PBE run on Ta2CAl [R-3m] (remark: doubtful: it includes the strain energy of another functional's geometry) finished: ΔH_f = -0.44 eV atom⁻¹
r²SCAN+D3(BJ) run on Ag4Al [R-3m] finished: density of states within about 0.4 eV of the Fermi energy = 0.271 states/eV per atom